DFT results

ruthenium monosilicide in Pm-3m, tungsten diffusion via vacancies, on Ru's site, paired with a vacancy of Ru by r2SCAN meta-GGA => Bader charge of W (in the lowest state) -0.01 e, magnetic moment of W (in the lowest state) 0 μB, relaxation volume (in the lowest state) -3.0 Å³, shortest W-Si distance (in the lowest state) 2.52 Å, shortest W-Ru distance (in the lowest state) 2.97 Å